Compound & Space group & Case & Method & Remark & Result \\
\hline
cubic boron arsenide & - & substitutional Li on the B site (LiB) & DD-RSH-CAM & - & E(-2/-1) - E$_{VBM}$ 0.91 eV; E$_{CBM}$ - E(-2/-1) 0.89 eV \\
tungsten & Im$\bar{3}$m & Ru solute atom at the (110) surface, surface: vicinal (5 4 $\bar{1}$), unreconstructed, step direction: [1$\bar{1}$1], terrace width: 11.6 Å, line density: 1 Ru per 8.2 Å of step, site: step edge, substituting W & r2SCAN+rVV10 on rescaled PBEsol geometries & - & Ru site moment, m(Ru) 0.0 μB \\
calcium fluoride & Fm$\bar{3}$m & La-O pair (LaCa–OF), global-minimum configuration found for each charge state & r²SCAN & the supercell may bias an open shell's anisotropy; not checked against measurements & min. slope of formation energy vs. (001) biaxial tensile strain across orientational variants of the defect, q = +1, E$_{F}$ = VBM -146 meV/%; upper bound over defect orientations of the formation energy change per unit tensile biaxial strain in the (001) plane, charge +1, Fermi level at VBM -76 meV/%; strain derivative of the defect formation energy for uniaxial stress along [110] (tensile strain positive), charge state +1, E$_{F}$ at the VBM, minimum over defect orientations -39 meV/%; upper limit over orientations of the formation energy vs. tensile strain slope, uniaxial stress along [110], charge +1, Fermi energy at the valence band edge -19 meV/% \\
the reaction Si2Cl6* → 2 SiCl3* on Si-terminated NbSi2(10-12) precovered with 13.7 Si per nm² & - & 1.53 nm² cell & RPBE//rev-vdW-DF2 & the layer has a lower arrangement that the search missed; DFT didn't follow the whole path & apparent activation energy relative to the gas-phase reactant 1.34 eV \\
m-zirconium dioxide & - & substitutional Be on the Zr site (BeZr), charge -2, C1 symmetry, local vibrational mode: the 2nd highest of 2 & r²SCAN & its lab check passed, but had no case like this; may lie within the host's longitudinal optical band & ¹⁶O → ¹⁸O isotope shift of the harmonic frequency for an O atom 1.55 Å from the defect Be atom -14.5 cm^-1 \\
amorphous ternary oxide containing gallium and zinc in a mole ratio of 1 to 5 & - & O atom (bonded to 3 Zn at 1.82 to 1.91 Å), quenched sample no. 7, free of defects & r²SCAN & such values missed their lab check; a learned potential made the glass & ¹⁷O C_Q 4.46 MHz; asymmetry parameter η of the electric field gradient tensor 0.35 \\
CH$_{2}$ on C$_{2}$H$_{5}$/Ru(0001) at a precoverage of 5.9 C$_{2}$H$_{5}$/nm² & - & supercell area of 1.02 nm² & optB88-vdW//rev-vdW-DF2 & the same calculation in rev-vdW-DF2 missed its lab check on clean surfaces; the layer rearranges into a higher form than its reference, and a lower one may exist & reaction energy of formation from gaseous CH$_{4}$ and gaseous H$_{2}$ 1.01 eV; ΔΔE_ads vs. clean surface (positive = weaker binding) 0.50 eV \\
diamond-cubic germanium & Fd$\bar{3}$m & As-Bi pair (AsGe–BiGe), total magnetic moment 0 μB for q = +2 and 1 μB for q = +1 & HISS & one charge is never the lowest (negative U); the pair isn't bound at some charges; such values missed their lab check & relaxation energy in charge state +2, from the equilibrium geometry of charge state +1 0.18 eV; mean number of phonons emitted (Huang–Rhys factor) on relaxing in charge state +2 from the charge +1 geometry 13; effective vibrational quantum ħΩ at charge +2 along the generalized coordinate Q between charge states +2 and +1 14 meV; effective vibrational quantum ħΩ at charge +1 along the generalized coordinate Q between charge states +2 and +1 11 meV; free-to-bound emission linewidth at 0 K (hole capture in charge state +1) 0.13 eV \\
GaAs(110) with one OH on each top Ga and one H on each top As & - & etch step *Ga + *AsH + HF(g) + NH3(g) → *Ga-F + *AsH-H + NH3(g) (HF splitting its H-F bond over Ga and AsH, with NH3 as the proton's relay), 1.35 nm² supercell & r2SCAN+rVV10 & the surface is metastable, as it has a lower form & zero-point correction to the activation barrier (from an intermediate) -0.23 eV; zero-point energy correction to the transition-state energy, relative to the separated reactants 0.04 eV; ΔZPE of co-adsorption of both reactants, pre-reaction 0.17 eV \\
H interstitial near the amorphous Al$_{2}$O$_{3}$/amorphous SiO$_{2}$ interface & - & on the a-SiO$_{2}$ side, 0.7 Å from interface 1, bonds: 1 O at charge +1, 2 Al at charge -1 & HISS & one site in one model; its depth differs with its charge; the same calculation in HSE06 missed its lab check & effective correlation energy U_eff at charge state 0 -3.21 eV \\
amorphous InGaZnO$_{4}$ surface at a coverage of 6.9 OH per nm² & - & adsorbed product of the step O-H* + O-BCl2* → (O)2BCl* + HCl (earlier: BCl3 binds at O-H and loses Cl as HCl), adsorbed at an areal density of 0.86/nm² & r2SCAN on r2SCAN+rVV10 geometries & one small patch, and a learned potential made the glass; the surface is metastable, as it has a lower form; the product may have lower forms & vacuum level with the adsorbate relative to that of the adsorbate-free surface 0.70 eV \\
amorphous ternary oxide containing indium and gallium in a mole ratio of 2 to 1 & - & H atom (of a hydroxyl; nearest O at 0.969 and 2.22 Å; its O has In at 2.15 Å (which has 6 O), In at 2.16 Å (6 O)) at interstitial H (charge +1; as a hydroxyl; nearest metals In at 2.5 Å, In at 2.6 Å, In at 2.8 Å, Ga at 2.9 Å and In at 3.0 Å) & r²SCAN & such values missed their lab check, which had only other elements; a learned potential made the glass; includes a lasting rearrangement of the glass & NQCC C_Q for ²H 0.290 MHz; asymmetry parameter η of the electric field gradient tensor 0.04 \\
Ga dangling bond with two As and one O back-bond near the Al$_{2}$O$_{3}$/cation-terminated In$_{0.5}$Ga$_{0.5}$As(001) interface & - & 0.5 Å into the In0.5Ga0.5As from interface 2, the lower cation-terminated (001) face of In0.5Ga0.5As against Al2O3, total charge 0, reaction: Ga-F + H2O → Ga-OH + HF & RPBE & one path at one site in one model; an end point may not be fully relaxed; more than one step, with one saddle converged; the path dips below its start; not checked against measurements & forward activation energy 0.45 eV \\
Al vacancy near the heterointerface of Al$_{0.25}$Ga$_{0.75}$N grown pseudomorphically on GaN(0001) & - & d = 1.0 Å into Al$_{0.25}$Ga$_{0.75}$N from interface 2, (000$\bar{1}$) N-face of GaN abutting Al$_{0.25}$Ga$_{0.75}$N, NN: 4 N & HISS & one site in one model; a metastable level in HSE06; the defect moves or rebonds away from this site; a broken-symmetry spin state; the same calculation in HSE06 missed its lab check & E(+2/+1) − E$_{V}$, with E$_{V}$ of GaN 0.29 eV \\
added Sr atom in a-Si$_{2}$N$_{2}$O & - & q = +1, midgap Fermi level, mean over the most stable site in each supercell & HSE06 on r2SCAN geometries & not checked against measurements; a learned potential made the glass; charge or spin leaves the guest in some cells; the guest binds to a flaw of the glass in some cells & E$_{sol}$ (ref. free Sr atom) -3.13 eV \\
2H-WSe$_{2}$ (P63/mmc) doped on the Se site to Cl/(Cl + Se) = 6.25% (2.0×10²¹ cm⁻³) & - & layered bulk, periodic dopants (q = 0), undoped r2SCAN+rVV10 cell, w/o SOC & HSE06 on r2SCAN+rVV10 geometries & this method missed its lab check; the mass is rough, as the band is strongly mixed; the sampled k-points may miss some valleys & conduction-electron optical mass m$_{opt}$ 0.650 m₀; ħω_p 2.07 eV \\